compound & space group & system & method & remark & result \\
\hline
MgLa$_2$FeSe$_6$ & R-3 & - & PBEsol+DMFT & - & largest local d moment surviving at long times in the paramagnet 1.456 μ_B; maximum equal-time d-shell moment 1.984 μ_B; ratio of the quasiparticle effective mass to the band mass 3.030 \\
InGa$_4$N$_5$ & Cm & point defect $\mathrm{V_{Ga}}^{0}$ (site 1 of 4), 30-atom simulation cell & HLE17 & - & total spin moment per cell 3.005 μ_B; largest on-site spin moment 0.628 μ_B \\
La$_3$Pd$_2$Ag & R-3c & (11-20) slab, film thickness 3.8 Å & DFT-PBEsol & doubtful: the cell's symmetry or starting geometry may have kept it from a lower structure & specific surface energy 0.95 J/m^2 \\
Cs$_2$HfF$_4$Cl$_2$ & C2/m & point defect $\mathrm{Se_{Cl}}$, site fraction 1/8 & DFT-PBEsol & - & total spin moment per cell 1 μ_B; largest on-site spin moment 0.648 μ_B \\
Ca3Mg2Ga4 & C2/m & (010) surface, 9.0 Å film & BEEF-vdW & - & electronic density of states near the Fermi level (within about 0.2 eV) 0.573 states/eV per atom \\
SnTaO$_3$ & C2 & - & AM05 & doubtful: it includes the strain energy of another functional's geometry & formation energy per atom -2.15 eV per atom \\
La$_4$PbGeI$_4$ & C2/m & - & HSE06+D3 & - & density 5.631 g/cm³; nearest-neighbor distance averaged over all atoms 3.194 Å; unit-cell parameter a 22.12 Å; b 4.563 Å; lattice constant c 7.900 Å; interaxial angle β in the conventional cell 96.60 deg \\
RhPd & - & thin film exposing the (11-20) face, thickness of about 10 Å, with substitution of the outermost Pd by Li & DFT-HSE06 & - & WF 3.74 eV \\
Al$_3$AsSb$_2$ & I-4m2 & - & r²SCAN+rVV10 & - & hole effective mass m$_h$* harmonically averaged over directions 0.221 m_e \\
SrMg$_2$SnSi & I4mm & - & DFT-PBEsol & without LO-TO splitting & highest-frequency Γ mode without LO–TO splitting 310 cm-1 \\
Sr2MnRh4Sb3 & P-4m2 & Bi substituting for Sb (4-fold site), 6.67% Bi & DFT-r2SCAN & not the ground state & unit-cell parameter a 4.388 Å; lattice constant c 11.09 Å; mean distance between the dopant and its 4 nearest neighbours 2.705 Å; volumetric strain based on volume per atom 0.437 % \\
Ca$_5$PdAg$_4$ & P4/mmm & - & TM & - & electronic density of states near the Fermi level (within about 0.2 eV) 0.636 states/eV per atom \\